Computed values

As vacancy plus H close to the interface between Al<sub>2</sub>O<sub>3</sub> and the cation-terminated (001) face of In<sub>0.5</sub>Ga<sub>0.5</sub>As, 2.0 Å into the In<sub>0.5</sub>Ga<sub>0.5</sub>As from interface 1, its upper cation-terminated (001) face against Al<sub>2</sub>O<sub>3</sub> by HISS (remark: one site in one model; includes a wider rearrangement of the stack; the passivant doesn't stay bonded at the defect; not checked against measurements) => binding energy (positive if bound) relative to a free H atom (charge -1 before and after) 1.25 eV, binding energy (positive if bound) relative to a free H atom (charge -2 before and after) 2.76 eV
O vacancy plus H close to the interface between SiO<sub>2</sub> and the (1-100) face of GaN, at a depth of 0.7 Å in amorphous SiO<sub>2</sub> from interface 1 by HISS (remark: one site in one model; the passivant doesn't stay bonded at the defect; not checked against measurements) => binding energy (positive if bound) relative to a free H atom (Fermi level at the VBM of GaN) 4.57 eV